DFT results

We ran rev-vdW-DF2 on dissociation of adsorbed Mo(cyclo[CCHCHCHCH])(CH2CHCH2)(CO)2 into Mo(CH2CHCH2)(CO)2* and cyclo[CCHCHCHCH]* on Mo(321) (remark: the saddle has no imaginary mode on a rigid slab) and found that its Mo-C distance in the transition state (breaking bond) is 2.43 Å, its net Bader charge on the adsorbate in the transition state is -2.67 e and its zero-point correction to the forward barrier is 0.13 eV.

When the reaction MoH2Cp2* + H* → MoH2(Cp)* + CpH* on Si-terminated hexagonal MoSi2(10-11) is calculated with rev-vdW-DF2 (remark: DFT didn't follow the whole path), the Mo-C distance in the transition state (breaking bond) is 2.45 Å, the C-H distance in the transition state (forming bond) is 1.53 Å, the magnitude of the transition state's imaginary frequency (rigid slab) is 1039 cm-1, the net Bader charge on the adsorbate in the transition state is -0.38 e and the zero-point correction to the forward barrier is -0.11 eV.

When the reaction MoCp(NH)* + H* → Mo(NH)* + CpH* on Mo/N-terminated β-Mo2N(001) is calculated with rev-vdW-DF2 (remark: the saddle is only one stage's, and another may be higher; the barrier may be too low, as DFT didn't follow the whole path; DFT didn't follow the whole path; the saddle is mainly another motion than the bond's breaking), the Mo-C distance in the transition state (breaking bond) is 3.22 Å, the C-H distance in the transition state (forming bond) is 1.15 Å, the magnitude of the transition state's imaginary frequency (rigid slab) is 41 cm-1, the net Bader charge on the adsorbate in the transition state is -0.66 e and the zero-point correction to the forward barrier is 0.03 eV.

We ran rev-vdW-DF2 on the reaction Mo(CO)5* → Mo(CO)4* + CO* on Si-terminated Mo3Si(110) (remark: the saddle is mainly another motion than the bond's breaking) and found that its Mo-C distance in the transition state (breaking bond) is 2.94 Å, its magnitude of the transition state's imaginary frequency (rigid slab) is 42 cm-1, its net Bader charge on the adsorbate in the transition state is -0.85 e and its zero-point correction to the forward barrier is 0.02 eV.